First-principles data

[DFT-PBEsol] tetragonal Y3Au2Ga in No. 123: volume = 22.3 Å³/atom
[DFT-HSE06] monoclinic ordered Zr0.5Ti0.5Si0.5Ge0.5 in No. 6 (remark: doubtful: it includes the strain energy of another functional's geometry): energy of formation = -0.81 eV/atom
[rVV10] 1T-HfTe2 in P-3m1, Br substituting for Te, 1 in 18: substitution energy = -0.91 eV
[r2SCAN+D3(BJ)] monoclinic CsC2O2 in No. 12, substitutional N on the C site, 1 out of 16: computed widest gap near the Fermi level = 1.227 eV, computed gap between filled and empty levels = 1.227 eV